First-principles data

## KNaLiCu3P2 (space group R3m)
r²SCAN results
volume: 19 Å³/atom

## C10H14O4Pt (space group P-1), -2.4% biaxial strain in the (001) plane
rVV10 results
remark: doubtful
hole mass (harmonic mean over directions): 1.912 m_e

## Ga4NP2As (space group Pm)
GFN1-xTB (tight binding) results
bulk modulus: 69 GPa

## MgZn4SSe4 (space group I-4m2)
GGA-PBEsol results
density: 4.690 g/cm³
mean distance to the nearest neighbour: 2.425 Å
lattice constant a: 3.982 Å
lattice constant c: 28.31 Å
mean distance from the Mg site to its 4 nearest neighbours: 2.544 Å

## Pd7PbAs2 (space group I4/mmm)
AM05 results
remark: doubtful: it includes the strain energy of another functional's geometry
energy of formation: -0.3 eV/atom

## Cr6WSi (space group Pm-3)
GGA-PBEsol results
volume: 12 Å³/atom

## Ba4Mg4AlGa3 (space group I4mm), +1.5% uniaxial strain along [110]
GGA-PBEsol results
computed band gap: 0.0 eV

## NbCo2Al6 (space group Fmmm)
GGA-PBEsol results
density: 4.896 g/cm³
mean distance to the nearest neighbour: 2.494 Å
lattice constant a: 4.265 Å
lattice constant b: 9.055 Å
lattice constant c: 13.09 Å
mean distance from the Co site to its 14 nearest neighbours: 2.777 Å

## Co2Pt2PdNi (space group P4mm)
LDA results
density of states within about 0.2 eV of the Fermi level: 1.172 states/eV per atom
spin polarisation near the Fermi level: -53.25 %
largest spin moment on one atom: 1.855 μB

## LaSc2ZnN (space group P4/mmm)
GGA-PBEsol results
density of states within about 0.2 eV of the Fermi level: 0.851 states/eV per atom
shear modulus (Hill average): 51.59 GPa
Young's modulus (Hill average): 130.0 GPa
elastic constant C11: 167.9 GPa
elastic constant C12: 76.06 GPa
elastic constant C13: 32.75 GPa

## Sr2BaPBi (space group P4/mmm)
PET-MAD-S 1.6 (machine-learned potential) results
lowest optical phonon at the zone centre (negative if imaginary): -52.01 cm⁻¹

## HfFe5 (space group F-43m)
GGA-PBEsol results
remark: without LO-TO splitting
top optical phonon: 424 cm-1

## C2H5N3S3 (space group Cc)
DD-PBE0 results
computed band gap: 3.3 eV

## rosiaite (PbSb2O6), at 7.5 GPa
GLLB-SC results
hole mass (harmonic mean over directions): 0.768 m_e

## Ta3Co5 (space group Cmmm)
v2-sregTM results
density of states within about 0.2 eV of the Fermi level: 0.896 states/eV per atom

## C22H12S4 (space group P-1)
SG4 results
remark: doubtful
hole mass (harmonic mean over directions): 4.091 m_e